Computed values

zirconium diboride (ZrB₂) [#191], migration of the molybdenum interstitial / r²SCAN (remark: not checked against measurements; may not be converged with the cell's size) / E_sol of Mo at the highest saddle point (μ_Mo = E_bulk) 13.83 eV
tungsten disilicide (WSi₂) [#139], migration of the tin interstitial / PBEsol on r²SCAN geometries (remark: not checked against measurements; may not be converged with the cell's size; a lower, disordered structure isn't counted) / E_sol of Sn at the highest saddle point (μ_Sn = E_bulk) 10.88 eV
TiB2 [P6/mmm], Ni migration by the interstitial mechanism / r²SCAN (remark: not checked against measurements; may not be converged with the cell's size) / E_sol of Ni at the highest saddle point (μ_Ni = E_bulk) 7.38 eV
Ta [Im-3m], Co migration by the interstitial mechanism / RPBE on r²SCAN geometries (remark: not checked against measurements) / E_sol of Co at the highest saddle point (μ_Co = E_bulk) 2.44 eV
zirconium (Zr) [#194], migration of the ruthenium interstitial / optB86b-vdW on r²SCAN geometries (remark: not checked against measurements) / E_sol of Ru at the highest saddle point (μ_Ru = E_bulk) 1.10 eV
Nb [Im-3m], Ru migration by the interstitial mechanism / r²SCAN (remark: not checked against measurements) / E_sol of Ru at the highest saddle point (μ_Ru = E_bulk) 2.39 eV
Hf [P63/mmc], Cu migration by the interstitial mechanism / optB86b-vdW on r²SCAN geometries (remark: not checked against measurements; a lower path may be missing) / E_sol of Cu at the highest saddle point (μ_Cu = E_bulk) 2.60 eV
titanium (Ti) [#194], migration of the copper interstitial / PBEsol on r²SCAN geometries (remark: not checked against measurements) / E_sol of Cu at the highest saddle point (μ_Cu = E_bulk) 2.17 eV
molybdenum disilicide (MoSi₂) [#139], migration of the platinum interstitial / optB86b-vdW on r²SCAN geometries (remark: not checked against measurements; may not be converged with the cell's size) / E_sol of Pt at the highest saddle point (μ_Pt = E_bulk) 6.76 eV
HfB2 [P6/mmm], Ru migration by the interstitial mechanism / RPBE on r²SCAN geometries (remark: not checked against measurements; may not be converged with the cell's size) / E_sol of Ru at the highest saddle point (μ_Ru = E_bulk) 11.75 eV